Calculated properties

tetragonal ZnRhHf2 (P4/mmm, No. 123) by DFT (r2SCAN) → Bader volume averaged over Hf sites 14.6 Å3, Bader volume averaged over Rh sites 23.1 Å3, Bader volume averaged over Zn sites 17.7 Å3
rhombohedral IrRh2CoLa6 (R3, No. 146) by DFT (r2SCAN) → Bader volume averaged over La sites 28.0 Å3, Bader volume averaged over Co sites 26.0 Å3, Bader volume averaged over Rh sites 31.1 Å3, Bader volume averaged over Ir sites 33.2 Å3
La3Ag3Sb4 (I-43d) by r2SCAN+rVV10 → Bader volume averaged over La sites 22.8 Å3, Bader volume averaged over Ag sites 21.3 Å3, Bader volume averaged over Sb sites 32.8 Å3
monoclinic C10H6Br6HgN2 (C2/m, No. 12) by r2SCAN+rVV10 → Bader volume averaged over Hg sites 19.9 Å3, Bader volume averaged over C sites 10.1 Å3, Bader volume averaged over N sites 13.9 Å3, Bader volume averaged over H sites 5.8 Å3, Bader volume averaged over Br sites 35.9 Å3
monoclinic Cr4Rb2O13 (P21/c, No. 14) by DFT (r2SCAN) → Bader volume averaged over Rb sites 25.6 Å3, Bader volume averaged over Cr sites 7.3 Å3, Bader volume averaged over O sites 18.1 Å3
monoclinic In2Cu4La3 (C2/m, No. 12) by DFT (r2SCAN) → Bader volume averaged over La sites 24.6 Å3, Bader volume averaged over Cu sites 19.6 Å3, Bader volume averaged over In sites 27.4 Å3
rhombohedral AmFrTe2 (R-3m, No. 166) by r2SCAN+rVV10 → Bader volume averaged over Fr sites 45.5 Å3, Bader volume averaged over Am sites 23.6 Å3, Bader volume averaged over Te sites 49.1 Å3
tetragonal Ba2Zn4Ge3Bi (P-4m2, No. 115) by DFT (r2SCAN) → Bader volume averaged over Ba sites 26.4 Å3, Bader volume averaged over Zn sites 17.7 Å3, Bader volume averaged over Ge sites 26.2 Å3, Bader volume averaged over Bi sites 30.6 Å3
TlMgRuF6 (Cm) by DFT (r2SCAN) → Bader volume averaged over Tl sites 33.3 Å3, Bader volume averaged over Mg sites 4.4 Å3, Bader volume averaged over Ru sites 12.4 Å3, Bader volume averaged over F sites 14.4 Å3
orthorhombic MnZn3O4 (Pmn21, No. 31) by r2SCAN+U → Bader volume averaged over Zn sites 10.6 Å3, Bader volume averaged over Mn sites 11.8 Å3, Bader volume averaged over O sites 13.5 Å3
tetragonal Ag2MgLa2 (P4/mbm, No. 127) by DFT (r2SCAN) → Bader volume averaged over La sites 25.9 Å3, Bader volume averaged over Mg sites 20.0 Å3, Bader volume averaged over Ag sites 33.6 Å3
tetragonal Mn5V4Zr (P4/mmm, No. 123) by DFT (r2SCAN) → Bader volume averaged over Zr sites 17.0 Å3, Bader volume averaged over V sites 12.0 Å3, Bader volume averaged over Mn sites 15.9 Å3